We ran r2SCAN ΔSCF on r2SCAN+rVV10 geometries on a surface Ti atom (bonded to 5 N, and to O of the adsorbate; 0.1 Å below the adsorbate-free surface's top heavy atom; one of 2 alike) beside intact adsorbed MeSO3H on clean (100)-oriented TiN surface (coverage 0.86 per nm²) (remark: its lab check passed, but had no case like this; at best metastable, as a reacted form is lower) and found that its Ti 2p3/2 binding energy shift relative to the substrate peak is 0.06 eV, its Ti 2p3/2 initial-state shift vs. the substrate line is 0.13 eV and its Ti 2p3/2 core-level shift from the substrate line (final-state part only) is -0.07 eV.

When a surface Ti atom (bonded to 8 Si, and to I of the adsorbate; 0.1 Å above the adsorbate-free surface's top heavy atom; one of 2 alike) beside intact adsorbed HfI4 on bare C54-TiSi2(001) (coverage 0.64 per nm²) is calculated with r2SCAN ΔSCF on r2SCAN+rVV10 geometries (remark: its lab check passed, but had no case like this; the thin slab distorts; the surface is metastable, as it has a lower form), the Ti 2p3/2 binding energy shift relative to the substrate peak is 0.63 eV, the Ti 2p3/2 initial-state shift vs. the substrate line is 0.94 eV and the Ti 2p3/2 core-level shift from the substrate line (final-state part only) is -0.31 eV.